AlCuSSe (Cc)
functional: r²SCAN
total magnetic moment per atom: 0.00 Bohr magnetons per atom

NiAs-type ScTe
functional: r2SCAN+D4
total magnetic moment per atom: 0.00 Bohr magnetons per atom

O$_{12}$SnV$_6$ (I4/m)
functional: r2SCAN+U
remark: the magnetic order is undecided
total magnetic moment per atom: 0.42 Bohr magnetons per atom

FeRh10B3 (Fm-3m)
functional: r²SCAN
total magnetic moment per atom: 0.58 Bohr magnetons per atom